DFT results

When an O atom (bonded to 4 In; 3.64 Å from the defect) at interstitial H (charge +1; as a hydroxyl; nearest metals In at 2.6 Å, Ga at 2.7 Å, In at 2.7 Å, In at 2.9 Å and In at 3.0 Å) in amorphous phase of In-Ga-Zn-O with 3:1:1 cation stoichiometry is calculated with LAK on r2SCAN geometries (remark: such values missed their lab check; a learned potential made the glass), the oxygen-17 quadrupolar coupling C_Q is -3.18 MHz. We ran HSE06 on r2SCAN geometries on an O atom (bonded to 3 Ga; 2.73 Å from the defect) at interstitial H (charge -1; as a hydroxyl; nearest metals Ga at 2.4 Å, In at 2.7 Å, Ga at 3.0 Å, Ga at 3.3 Å and Ga at 3.4 Å) in amorphous In-Ga-Zn oxide (In:Ga:Zn = 1:4:1) (remark: such values missed their lab check; a learned potential made the glass; metals trap two of the electrons, and in HSE06 such forms are almost never as stable as charge +1; includes a lasting rearrangement of the glass) and found that its oxygen-17 quadrupolar coupling C_Q is 4.50 MHz. When an O atom (bonded to 4 Zn; 3.66 Å from the defect) at an O vacancy holding two H (charge +2; as one H on metal and a hydroxyl; the missing O was bonded to 1 In and 3 Zn; nearest metals In at 1.9 Å, Zn at 2.2 Å, Zn at 2.2 Å, Zn at 2.3 Å and In at 3.3 Å) in amorphous indium zinc oxide with an atomic In:Zn ratio of 1:3 is calculated with HSE06 on r2SCAN geometries (remark: such values missed their lab check; a learned potential made the glass), the oxygen-17 quadrupolar coupling C_Q is 1.50 MHz. We ran r2SCAN meta-GGA on an O atom (bonded to 3 In; 3.93 Å from the defect) at interstitial H (charge +1; as a hydroxyl; nearest metals In at 2.5 Å, In at 2.6 Å, In at 2.6 Å, In at 2.7 Å and In at 3.2 Å) in amorphous phase of In-Ga-Zn-O with 10:1:1 cation stoichiometry (remark: such values missed their lab check; a learned potential made the glass) and found that its oxygen-17 quadrupolar coupling C_Q is 4.76 MHz and its EFG asymmetry parameter η is 0.12. We ran r2SCAN meta-GGA on an O atom (bonded to 2 Ga and 1 Zn; 3.46 Å from the defect) at interstitial H (charge -1; as a hydroxyl; nearest metals Zn at 2.3 Å, Zn at 2.4 Å, Ga at 2.5 Å, Ga at 2.6 Å and Zn at 2.7 Å) in amorphous phase of In-Ga-Zn-O with 2:3:1 cation stoichiometry (remark: such values missed their lab check; a learned potential made the glass; metals trap two of the electrons, and in HSE06 such forms are almost never as stable as charge +1) and found that its oxygen-17 quadrupolar coupling C_Q is 6.17 MHz and its EFG asymmetry parameter η is 0.11. We ran LAK on r2SCAN geometries on an O atom (bonded to 4 Zn; 3.45 Å from the defect) at interstitial H (charge -1; as H on metal; nearest metals Ga at 1.6 Å, Zn at 2.9 Å, Zn at 3.1 Å, Ga at 3.2 Å and Zn at 3.4 Å) in amorphous Ga-Zn oxide (Ga:Zn = 1:2) (remark: such values missed their lab check; a learned potential made the glass; usually not the lowest form at this charge) and found that its oxygen-17 quadrupolar coupling C_Q is -1.40 MHz. We ran HSE06 on r2SCAN geometries on an O atom (bonded to 3 Ga; 3.14 Å from the defect) at an O vacancy (charge 0; the missing O was bonded to 1 Ga and 2 Zn; nearest metals Ga at 1.5 Å, Zn at 1.6 Å, Zn at 2.5 Å, Ga at 3.2 Å and Ga at 3.5 Å) in amorphous Ga-Zn oxide (Ga:Zn = 5:1) (remark: such values missed their lab check; a learned potential made the glass) and found that its oxygen-17 quadrupolar coupling C_Q is 6.06 MHz. When an O atom (bonded to 1 In and 3 Zn; 2.85 Å from the defect) at interstitial H (charge -1; as H on metal; nearest metals Zn at 1.7 Å, Zn at 1.7 Å, Zn at 1.7 Å, Zn at 3.3 Å and Zn at 3.4 Å) in amorphous indium zinc oxide with an atomic In:Zn ratio of 1:5 is calculated with LAK on r2SCAN geometries (remark: such values missed their lab check; a learned potential made the glass; usually not the lowest form at this charge), the oxygen-17 quadrupolar coupling C_Q is -1.07 MHz. We ran HSE06 on r2SCAN geometries on an O atom (bonded to 4 In; 2.80 Å from the defect) at an O vacancy (charge 0; the missing O was bonded to 3 In; nearest metals In at 1.7 Å, In at 2.1 Å, In at 3.4 Å, In at 3.6 Å and In at 3.8 Å) in amorphous indium zinc oxide with an atomic In:Zn ratio of 2:1 (remark: such values missed their lab check; a learned potential made the glass; it may ionize in a larger cell) and found that its oxygen-17 quadrupolar coupling C_Q is 1.09 MHz. When an O atom (bonded to 3 In and 1 Ga; 3.21 Å from the defect) at an O vacancy (charge 0; the missing O was bonded to 2 In and 1 Ga; nearest metals Ga at 1.5 Å, In at 1.9 Å, In at 2.4 Å, In at 3.2 Å and Ga at 3.3 Å) in amorphous indium gallium oxide with an atomic In:Ga ratio of 2:1 is calculated with LAK on r2SCAN geometries (remark: such values missed their lab check; a learned potential made the glass), the oxygen-17 quadrupolar coupling C_Q is -1.50 MHz. We ran LAK on r2SCAN geometries on an O atom (bonded to 1 Ga and 2 Zn at 1.81 to 1.92 Å) in amorphous gallium zinc oxide with an atomic Ga:Zn ratio of 1:5 (defect-free, melt-quenched sample 4) (remark: such values missed their lab check; a learned potential made the glass) and found that its oxygen-17 quadrupolar coupling C_Q is -4.20 MHz. When an O atom (bonded to 2 Ga and 1 Zn; 2.88 Å from the defect) at an O vacancy (charge +2; the missing O was bonded to 3 Ga; nearest metals Ga at 1.7 Å, Ga at 1.9 Å, Ga at 2.5 Å, Ga at 3.3 Å and Zn at 3.3 Å) in amorphous Ga-Zn oxide (Ga:Zn = 2:1) is calculated with HSE06 on r2SCAN geometries (remark: such values missed their lab check; a learned potential made the glass; includes a lasting rearrangement of the glass), the oxygen-17 quadrupolar coupling C_Q is 4.89 MHz. We ran HSE06 on r2SCAN geometries on an O atom (bonded to 3 Ga; 3.14 Å from the defect) at interstitial H (charge +1; as a hydroxyl; nearest metals Ga at 2.5 Å, In at 2.6 Å, Ga at 2.7 Å, Ga at 2.8 Å and In at 3.2 Å) in amorphous indium gallium oxide with an atomic In:Ga ratio of 1:2 (remark: such values missed their lab check; a learned potential made the glass) and found that its oxygen-17 quadrupolar coupling C_Q is 5.62 MHz. We ran r2SCAN with semicore states on an O atom (bonded to 1 In, 2 Ga and 1 Zn at 1.92 to 2.28 Å) in a-InGaZnO4 obtained at a quenching rate of 3 K ps⁻¹ (defect-free, melt-quenched sample 6) (remark: such values missed their lab check; a learned potential made the glass) and found that its oxygen-17 quadrupolar coupling C_Q is 2.70 MHz. We ran HSE06 on r2SCAN geometries on an O atom (bonded to 2 In and 2 Zn; 3.31 Å from the defect) at an O vacancy (charge 0; the missing O was bonded to 1 In and 2 Zn; nearest metals Zn at 1.4 Å, Zn at 1.7 Å, In at 1.9 Å, Zn at 3.4 Å and Zn at 3.5 Å) in amorphous In-Zn oxide (In:Zn = 1:1) (remark: such values missed their lab check; a learned potential made the glass) and found that its oxygen-17 quadrupolar coupling C_Q is -1.89 MHz. We ran r2SCAN meta-GGA on an O atom (bonded to 2 Ga and 1 Zn; 2.85 Å from the defect) at an O vacancy holding one H (charge -1; as H on metal; the missing O was bonded to 2 Ga and 1 Zn; nearest metals Zn at 1.7 Å, Ga at 1.7 Å, Ga at 2.1 Å, Zn at 3.4 Å and Ga at 3.5 Å) in amorphous gallium zinc oxide with an atomic Ga:Zn ratio of 1:1 (remark: such values missed their lab check; a learned potential made the glass; metals trap two of the electrons) and found that its oxygen-17 quadrupolar coupling C_Q is 5.28 MHz and its EFG asymmetry parameter η is 0.47.